Computed values

- clean Pd(111) surface after uptake of 15.3 F atoms/nm², removal of one surface atom as PdF2(g), 0.79 nm² slab cell: RPBE//r²SCAN+rVV10 (remark: not checked against measurements; a rebuilt layer, which a real surface needn't reach; an upper bound; its electronic state is in doubt; r2SCAN+rVV10's magnetism here may be an artefact) energy required for removal at the least strongly held site found, any ligands being taken from the surface 1.62 eV
- HfZrO4 [Pc], F on O's site next to Y on Zr's site, polar orthorhombic phase, Hf and Zr in alternate (001) planes, charge -2, on the O site with 2 Zr at 2.04 to 2.16 Å and 1 Hf at 2.13 Å, atom: Y with 1 F at 2.19 Å and 6 O at 2.21 to 2.41 Å, part of the defect: PBEsol ΔSCF on r²SCAN geometries (remark: such values missed their lab check, which had only other elements) Y 3d core-level binding energy shift relative to substitutional Y on the Hf site in charge state -1 -0.25 eV
- atomic F adsorbed on Si-terminated PtSi(011) (axes b < a < c) precovered with 5.1 F per nm², 1.58 nm² cell: r²SCAN+rVV10//rev-vdW-DF2 (remark: the same calculation in rev-vdW-DF2 missed its lab check on clean surfaces; the surface itself rearranges) Ead (negative = bound) -4.62 eV, adsorption energy relative to that on the clean surface (positive = destabilized) 1.08 eV
- C interstitial near the nitrided SiO2/4H-SiC interface on the polar (0001) and (000-1) faces, 0.4 Å into the 4H-SiC from interface 1, the Si face, (0001), of 4H-SiC against nitrided SiO2, bonded to 4 Si at charge +2, bonded to 4 Si at charge -2: TASK (remark: one site in one model; the defect moves or rebonds away from this site; a charge may be bound only by the small cell; its depth differs with its charge; the same calculation in HSE06 missed its lab check) spacing of the (q/q−1) and (q+1/q) charge transition levels, U_eff = ε(q/q−1) − ε(q+1/q), at q = +1 0.64 eV